Computed values

With r2SCAN, we obtain for orthorhombic K₃Sr₂Ca₂Bi₃F₂₀ in Amm2 an atomic volume of 15.6 Å^3/atom.
Calculations on perovskite-type ErRh₃C with r2SCAN yield an atomic volume of 14.1 Å^3/atom.
With HSE06, we obtain for orthorhombic Zn₂Br₂ClF in Cmc2₁ an atomic volume of 29.4 Å^3/atom.
Calculations on orthorhombic BaIn₄O₇ in Cmcm with HSEsol yield an atomic volume of 13.7 Å^3/atom.
With r2SCAN, we obtain for monoclinic NaCaLa₃Pt₅As₅ in Cc an atomic volume of 22.2 Å^3/atom.
With HSE06, we obtain for rhombohedral Ba₂ZrTiO₆ in R-3m an atomic volume of 13.6 Å^3/atom.
Calculations on monoclinic Nb₄C₅ in Pm (spin-restricted) with r2SCAN yield an atomic volume of 11.3 Å^3/atom.
Calculations on monoclinic Mg₃Mo₃O₈ in P2₁ with r²SCAN+U yield an atomic volume of 11.6 Å^3/atom.